First-principles data

compound & space group & system & functional & remark & result & measured \\
\hline
Y$_6$Ge$_2$SbSe$_3$ & #2 & neutral antisite antimony on the selenium sublattice (site 1 of 2), periodic cell with 36 atoms & GGA-PBEsol & - & density of states N(E) averaged over approximately E$_F$ ± 0.4 eV 0.216 states/eV per atom & - \\
Y4N2STe2 & C2/m & - & PET-MAD-S 1.6 (machine-learned potential) & - & K$_0$ 62 GPa & - \\
Ti$_5$Pd$_3$ & #123 & neutral antisite palladium on the titanium sublattice (site 3 of 3), periodic cell with 32 atoms & HSE & - & density of states N(E) averaged over approximately E$_F$ ± 0.4 eV 0.703 states/eV per atom & - \\
SrMg$_5$Y$_4$ & #123 & lutetium substitutional on yttrium (next to 8 Mg and 6 Y), on 1 of 16 sublattice sites & r²SCAN & - & density of states N(E) averaged over approximately E$_F$ ± 0.4 eV 0.931 states/eV per atom & - \\
Cs$_2$HfBrI$_5$ & #107 & tellurium substitutional on bromine, on 1 of 4 sublattice sites & vdW-DF-cx & - & total spin magnetic moment of the cell 1 Bohr magnetons; maximum atom-resolved spin moment 0.672 Bohr magnetons & - \\
InGa$_2$Te$_3$ & - & neutral missing tellurium atom (site 2 of 6) in a sheet, periodic cell with 36 atoms & r2SCAN-L & doubtful & CBM depth below vacuum 3.8 eV & - \\
FeIn$_2$S$_4$ & #121 & neutral missing iron atom, pure-element reservoirs, 35-atom supercell & GGA-PBEsol & - & formation energy E$_f$ 1.2 eV & - \\
B20 RuGe & - & - & PBEsol+DMFT & - & largest long-lived d-shell local moment in the paramagnetic state 0.085 Bohr magnetons; largest instantaneous d-shell magnetic moment 1.468 Bohr magnetons & - \\
ordered In$_{0.5}$Ga$_{0.5}$As & #121 & neutral missing gallium atom (site 2 of 2), pure-element reservoirs, 32-atom supercell & r²SCAN & - & formation energy E$_f$ 3.6 eV & - \\
Mg$_3$V$_2$O$_8$ & #64 & copper substitutional on vanadium, on 1 of 4 sublattice sites & HSE & - & calculated widest band gap in the vicinity of the Fermi level 2.241 eV; calculated energy of the lowest unoccupied state relative to the highest occupied state 2.241 eV; total spin magnetic moment of the cell 4 Bohr magnetons; maximum atom-resolved spin moment 0.979 Bohr magnetons & undoped Mg3V2O8 (Cmce): optical gap 3.85 eV (fundamental absorption boundary, optical absorption) \\
Sn$_3$Ge$_3$Si$_8$ & #1 & neutral antisite germanium on the silicon sublattice (site 2 of 8), pure-element reservoirs, 42-atom supercell & PET-MAD-S 1.6 (machine-learned potential) & - & formation energy E$_f$ -0.1 eV & - \\
B2 RhAl & Pm-3m & Mo substituting for Al, 1 in 16 & SOGGA & doubtful & total spin magnetic moment of the cell 2.007 Bohr magnetons & - \\
Pd3AuBi6Sb2 & R-3 & Ag substituting for Au, 1 in 4 & GGA-PBEsol & - & density of states N(E) averaged over approximately E$_F$ ± 0.4 eV 0.444 states/eV per atom & - \\
ZnO & Pbca & (010) surface, 9.6 Å film & HSE & - & CBM depth below vacuum 4.0 eV & ZnO (P63mc): electron affinity 4.2 eV (approximate value) \\
Ag$_2$SiTe$_3$ & #36 & - & SevenNet-0 (machine-learned potential) & - & V/N 31 Å³ per atom & - \\
AlB$_2$ & #164 & niobium substitutional on aluminum, on 1 of 18 sublattice sites & GGA-PBEsol & - & density of states N(E) averaged over approximately E$_F$ ± 0.4 eV 0.117 states/eV per atom & - \\
Au$_3$AgSn$_3$ & #148 & - & PET-MAD-S 1.6 (machine-learned potential) & without LO-TO splitting & highest optical phonon frequency at Γ 155 cm⁻¹ & - \\
CuBiO3 & Pnma & (100) surface, 9.9 Å film & HISS & - & calculated band gap E$_g$ 0.0 eV & - \\
VP2S6 & R3 & - & r2SCAN+D3(BJ) & - & V/N 21 Å³ per atom & - \\
Mo$_3$Al$_8$ & #12 & silver substitutional on aluminum (site 4 of 4), on 1 of 24 sublattice sites & optB88-vdW & - & density of states N(E) averaged over approximately E$_F$ ± 0.4 eV 0.331 states/eV per atom & - \\
Ta$_4$Rh$_5$In(1 1 0) surface & #123 & t$_{film}$ = 6.1 Å & r²SCAN & - & work function 4.5 eV & - \\
Y$_2$PtZn$_5$ & #11 & gallium substitutional on zinc (9-fold site), on 1 of 20 sublattice sites & GGA-PBEsol & - & density of states N(E) averaged over approximately E$_F$ ± 0.4 eV 0.478 states/eV per atom & - \\
Cd$_8$Te$_3$Se$_4$S & #8 & - & HSE12 & doubtful: it includes the strain energy of another functional's geometry & alloy formation enthalpy from the Pmc21 parent compounds Cd$_2$SeS and Cd$_2$TeSe 11.71 meV atom⁻¹ & - \\
CrNi$_4$ & #87 & - & MEAM (force field) & - & K$_0$ 187 GPa & - \\